Calculated properties

* Ru₄GeSi₃ (R3, No. 146), +0.75% uniaxial deformation along [0001]: HSE06@PBE (remark: doubtful: the step to a band edge, which was taken from another method's bands, may not hold here) theoretical min. direct gap 0.347 eV
* SnGeBi₄Se₈, freestanding sheet, biaxial strain ε∥ = +0.5%: PET-OMat-S+D3(BJ) (machine-learned potential) total energy per atom referenced to zero strain 0.235 meV/atom, average in-plane stress σ2D (+ tensile, − compressive) 0.361 N/m
* Mn₂Ta₂O₇ (Fd3̄m, No. 227), moments aligned ferromagnetically: DFT (r2SCAN) total magnetic moment per atom 0.91 μB per atom
* NbPb2CGe2 (P3m1): DFT (PBE) E_form 0.67 eV/atom
* In2ScAlN4 (I-4), on the lattice of In2GaAlN4: LAK CBM effective mass 0.35 m₀
* 2H-CuAlO2 (P63/mmc): MACE-MPA-0 (machine-learned potential) elastic stiffness c44 37.20 GPa, Voigt-Reuss-Hill Poisson ratio ν_VRH 0.308, longitudinal acoustic velocity (polycrystalline average) 7.354 km/s, isotropic aggregate VS 3.873 km/s, Debye temperature ΘD from the average sound velocity 592.2 K
* Al4PAs3 (Pmm2), -1.6% biaxial strain in the (001) plane: DFT (PBEsol) longest P–X distance (X = first-shell neighbor) 2.383 Å, out-of-plane strain ε⊥ for the (001) orientation 1.608 %
* Ba₃Ti₃O₈ (C2/m, No. 12): DFT (PBE) cell volume per atom 14.4 Å^3/atom
* HfSc (Cmmm, No. 65): DFT (PBE) average DOS within approximately ±0.2 eV of the Fermi level 2.015 states/eV per atom
* ZrCl₄ (zirconium tetrachloride) (P2/c, No. 13): DFT (LDA) CBM effective mass 2.22 m₀
* TaNbSb₂O₁₀ (Pm, No. 6), ε_biax = +1.5% in the (100) plane: DFT (PBEsol) CBM effective mass 0.51 m₀
* AlBNSb (R3m, No. 160): PET-MAD-S 1.6 (machine-learned potential) E_form 0.06 eV/atom
* Mg₄SnSe₄Te (R3m, No. 160): PET-OMat-S (machine-learned potential) bulk elastic modulus 54 GPa
* WMoO₆ (P4mm, No. 99), ε_biax = -0.5% in the (001) plane: PET-MAD-S 1.6 (machine-learned potential) cell volume per atom 14.0 Å^3/atom
* Si₂CGe (Pm, No. 6), at a pressure of 4.5 GPa: DFT (PBEsol) cell volume per atom 14.8 Å^3/atom
* BaCu₂SnSe₄ (copper barium tin selenide) (Ama2, No. 40), ε_biax = -1.6% in the (100) plane: DFT (PBE) longest Se–X distance (X = first-shell neighbor) 2.611 Å